Calculated properties

With r²SCAN + spin-orbit coupling + Boltzmann transport, we obtain for Heusler MgNi2In (remark: the same calculation in r2SCAN missed its lab check) a resistivity due to electron-phonon scattering at 295 K of 6.62 μΩ-cm, a resistivity due to electron-phonon scattering at 373 K of 8.48 μΩ-cm and a resistivity due to electron-phonon scattering at 673 K of 15.5 μΩ-cm. With PBEsol + Boltzmann transport with electron-phonon scattering, we obtain for B2 MgHg (remark: the same calculation in r2SCAN missed its lab check; the phonons aren't converged) a resistivity due to electron-phonon scattering at 295 K of 6.05 μΩ-cm and an electron mean free path λ at 295 K, from the ρλ product and the phonon-limited resistivity of 12.9 nm. With PBEsol + Boltzmann transport, we obtain for C54 TiGe2 (Fddd) (a < b < c axis setting) (remark: the same calculation in r2SCAN missed its lab check) an a-axis phonon-limited resistivity at 295 K of 12.2 μΩ-cm, an electrical resistivity due to phonon scattering at 295 K, current along b of 14.3 μΩ-cm, a ρph along the c axis at 295 K of 12.9 μΩ-cm and a ρph,avg at 295 K (average over directions) of 13.1 μΩ-cm. Calculations on Nb with PBEsol + Boltzmann transport with electron-phonon scattering yield a resistivity due to electron-phonon scattering at 295 K of 15.8 μΩ-cm and an electron mean free path λ at 295 K, from the ρλ product and the phonon-limited resistivity of 2.42 nm. With PBEsol + Boltzmann transport with electron-phonon scattering, we obtain for L21 Ni2HfGa (remark: the same calculation in r2SCAN missed its lab check) a resistivity due to electron-phonon scattering at 295 K of 63.6 μΩ-cm and an electron mean free path λ at 295 K, from the ρλ product and the phonon-limited resistivity of 1.57 nm. Calculations on CaRh2Ge2 (I4/mmm) with PBEsol + Boltzmann transport (remark: the same calculation in r2SCAN missed its lab check) yield an a-axis phonon-limited resistivity at 295 K of 17.2 μΩ-cm, a ρph along the c axis at 295 K of 8.76 μΩ-cm and a ρph,avg at 295 K (average over directions) of 13.0 μΩ-cm. Calculations on LiIrAl2 (Fm-3m) with RPBE + Boltzmann transport with electron-phonon scattering (remark: the same calculation in r2SCAN missed its lab check) yield a resistivity due to electron-phonon scattering at 295 K of 10.4 μΩ-cm and an electron mean free path λ at 295 K, from the ρλ product and the phonon-limited resistivity of 8.35 nm. With r²SCAN + Boltzmann transport with electron-phonon scattering, we obtain for LaSn (Cmcm) (axes c < a < b) (remark: this method missed its lab check) an a-axis phonon-limited resistivity at 295 K of 191 μΩ-cm, an electrical resistivity due to phonon scattering at 295 K, current along b of 82.7 μΩ-cm, a ρph along the c axis at 295 K of 33.9 μΩ-cm, a phonon-limited electrical resistivity at 295 K from the direction-averaged conductivity of 64.1 μΩ-cm and an electron mean free path λ at 295 K, from the ρλ product and the phonon-limited resistivity of 4.08 nm. With RPBE + Boltzmann transport with electron-phonon scattering, we obtain for B2 HfRu (Pm-3m) (remark: the same calculation in r2SCAN missed its lab check) a resistivity due to electron-phonon scattering at 295 K of 6.21 μΩ-cm and an electron mean free path λ at 295 K, from the ρλ product and the phonon-limited resistivity of 39.2 nm. Calculations on hcp Cs with RPBE + Boltzmann transport with electron-phonon scattering yield an a-axis phonon-limited resistivity at 295 K of 26.2 μΩ-cm, a ρph along the c axis at 295 K of 25.0 μΩ-cm, a phonon-limited electrical resistivity at 295 K from the direction-averaged conductivity of 25.8 μΩ-cm and an electron mean free path λ at 295 K, from the ρλ product and the phonon-limited resistivity of 13.0 nm. Calculations on YAg (Pm-3m) with RPBE + Boltzmann transport with electron-phonon scattering (remark: the same calculation in r2SCAN missed its lab check) yield a resistivity due to electron-phonon scattering at 295 K of 16.4 μΩ-cm and an electron mean free path λ at 295 K, from the ρλ product and the phonon-limited resistivity of 8.10 nm. With PBEsol + Boltzmann transport, we obtain for Li2PdIn (F-43m) (remark: the same calculation in r2SCAN missed its lab check) a resistivity due to electron-phonon scattering at 295 K of 8.05 μΩ-cm, a resistivity due to electron-phonon scattering at 373 K of 10.4 μΩ-cm and a resistivity due to electron-phonon scattering at 673 K of 19.2 μΩ-cm.